Calculated properties

Calculations on a C atom (bonded to H and 2 C; one of 2 alike) of intact adsorbed Pt(MeCp)Me3 on bare Pnma-NiSi(010) (shortest cell edge along b) (coverage 0.89 per nm²) with RPBE ΔSCF on r2SCAN+rVV10 geometries (remark: not checked against measurements; the thin slab distorts; the surface is metastable, as it has a lower form; partly dissociated, with a bond stretched by over 18%; at best metastable, as a reacted form is lower) yield a core-level C 1s binding-energy shift (relative to C bonded to H, 2 C and Pt in gaseous Pt(MeCp)Me3, C-C 1.43 Å, C-Pt 2.33 Å, after adding the adsorbate-free surface's work function) of -1.47 eV.
With PBEsol ΔSCF on r2SCAN geometries, we obtain for F at an interstitial site adjacent to a substitutional Ge impurity at the Si site in 4H-silicon carbide [P6_3mc] (4H polytype, charge -1, on the Si site with 4 C at 1.88 to 1.89 Å, atom: C with 3 Si at 1.83 to 1.93 Å, 1 Ge at 1.98 Å and 1 F at 2.27 Å, 2.0 Å from the defect) (remark: such values missed their lab check) a C 1s core-level shift relative to the same site in the perfect crystal of -0.52 eV and a C 1s binding energy minus its site-averaged value in the defect-free lattice of -0.54 eV.
With HSE06 ΔSCF on r2SCAN+rVV10 geometries, we obtain for a C atom (in C12H33N4Zr; bonded to 3 H and N; one of 4 alike) of reacted Zr(NEtMe)4 (turned into C12H33N4Zr (with H from the slab, on Ga and O)) on am-InGaZnO4 with a surface OH concentration of 6.9 per nm² (coverage 0.43 per nm²) (remark: not checked against measurements; one small patch, and a learned potential made the glass; the surface is metastable, as it has a lower form; other products may be lower) a ΔBE C 1s vs. isolated Zr(NEtMe)4 molecule (C bonded to 3 H and N, 4-atom average) of -0.84 eV.
With PBEsol ΔSCF on r2SCAN+rVV10 geometries, we obtain for a C atom (in C12H21O5Ti; bonded to 3 H and O; one of 2 alike) of the adsorbed product of the step O-Ti(C5Me5)(OMe)2* + O3 → O-Ti(OMe)2(C5Me5O3)* (earlier: Ti(C5Me5)(OMe)3 binds at O-H and loses OMe as MeOH) on α-cristobalite SiO2(101) with 4.9 Q³ silanols/nm² (coverage 0.61 per nm²) (remark: not checked against measurements; the product may have lower forms) a core-level C 1s binding-energy shift (relative to C bonded to 3 H and O in gaseous Ti(C5Me5)(OMe)3) of 0.34 eV.
With r2SCAN ΔSCF on r2SCAN+rVV10 geometries, we obtain for a C atom (in CH3In; bonded to 3 H and In) of reacted InMe3 (split into CH3In (on Si) and 2 × CH3 (on Si)) on bare silicon (111) in the adatom and rest-atom (2×2) reconstruction (coverage 0.65 per nm²) (remark: not checked against measurements; the real surface's full reconstruction is left out; other products may be lower) a C 1s core-electron binding energy shift (ΔCEBE) from C attached to 3 H and one In in gaseous Me3In of -1.23 eV, a C 1s ΔEi, initial-state part, relative to C bonded to 3 H and In in gaseous TMIn of 0.65 eV and a final-state (screening) part of the C 1s shift relative to C bonded to 3 H and In in gaseous InMe3 of -1.88 eV.
With PBEsol ΔSCF on r2SCAN+rVV10 geometries, we obtain for a C atom (in C8H24HfN4; bonded to 3 H and N; C-N 1.44 Å; one of 6 alike) of reacted Hf(NMe2)4 (turned into C8H24ClHfN4 (with Cl from the slab, on Si)) on Cl-terminated Si0.5Ge0.5(100)-(2×1) (one Cl per dimer atom) (coverage 0.82 per nm²) (remark: not checked against measurements; one random arrangement of the alloy; other products may be lower) a C 1s core-level shift (CLS) vs. C bonded to 3 H and N in gas-phase TDMAH, averaged over 8 such atoms of -0.22 eV.
With PBEsol ΔSCF on r2SCAN+rVV10 geometries, we obtain for a C atom (bonded to H and 2 C; one of 3 alike) of intact adsorbed pyridine on a-HfO2 (6.7 F/nm²) (coverage 0.84 per nm²) (remark: not checked against measurements; one small patch, and a learned potential made the glass; the surface is metastable, as it has a lower form) a shift in C 1s binding energy relative to C with H and 2 C neighbours in gas-phase pyridine, averaged over 3 such atoms of 0.01 eV.
With r2SCAN ΔSCF on HSE06 geometries, we obtain for a C atom (bonded to 1 C at 1.69 Å and 3 Si at 1.91 to 1.96 Å; bonded to the added C; 6.4 Å into the 4H-SiC from the interface at the Si face (0001) of 4H-SiC) at C on Si's site (charge 0; 5.8 Å into the 4H-SiC from the interface at the Si face (0001) of 4H-SiC) in a stack of SiO2/4H-SiC stack with (0001) and (000-1) interfaces (remark: atoms' shifts narrowly missed their lab check; one small model of the interface) a C 1s binding energy shift with respect to the same atom without the defect of 0.62 eV.